First-principles data

TM run on ordered ScP0.5Sb0.5 (P63/mmc, hexagonal) finished: ΔHf = -1.25 eV/atom
MACE-MPA-0 (machine-learned potential) run on MgNi2Si2 (Cmcm, orthorhombic) finished: ΔHf = -0.42 eV/atom
RPA@r2SCAN run on ordered Al0.5Ga0.5B2 (Immm, orthorhombic) finished: ΔHf = 0.17 eV/atom
rVV10 run on NiTa2Br12 (P-1) finished: ΔHf = -1.08 eV/atom
PBEsol run on NaRuFeP2 (I-4m2) finished: ΔHf = -0.57 eV/atom
PBEsol run on CsGeS3 (P-1, triclinic) finished: ΔHf = -0.72 eV/atom
LDA run on PbCd2SeTe2 (P3m1, trigonal) (remark: doubtful: it includes the strain energy of another functional's geometry) finished: ΔHf = -0.25 eV/atom
r2SCAN run on Pt7Ni2 (P-31m, trigonal), in the ferromagnetic phase (remark: doubtful: it includes the strain energy of another functional's geometry) finished: ΔHf = -0.08 eV/atom
PET-OMat-S (machine-learned potential) run on Ta2MnPd9 (P4/mmm) finished: ΔHf = -0.42 eV/atom
mBEEF run on HfTi4N (C2/c, monoclinic) (remark: doubtful: it includes the strain energy of another functional's geometry) finished: ΔHf = -0.66 eV/atom
HSE06 run on ordered Hf0.5Zr0.5Rh2 (F-43m, cubic) finished: ΔHf = -0.72 eV/atom
PBEsol run on Fe3Sn4 (C2/m) finished: ΔHf = -0.02 eV/atom
LDA run on PbSi5C3Ge3 (P3m1, trigonal) (remark: doubtful: it includes the strain energy of another functional's geometry) finished: ΔHf = 0.25 eV/atom
LDA run on Y4Ir7Pb6 (Im-3m, cubic) (remark: doubtful: it includes the strain energy of another functional's geometry) finished: ΔHf = -0.35 eV/atom
r2SCAN run on Tl4S5Te (I4/m) finished: ΔHf = -0.21 eV/atom
PBEsol run on Co6Zn3Al2Ga (Cmmm) finished: ΔHf = -0.28 eV/atom